Calculated properties

tetragonal molybdenum digermanide, -3.6% [100] uniaxial strain
functional: WC
softest optical mode frequency at q = 0 (negative if unstable): 206.7 1/cm

Nb5Zn [P-62m], on the lattice of Zr5Zn
functional: HSE06
softest optical mode frequency at q = 0 (negative if unstable): -84.96 1/cm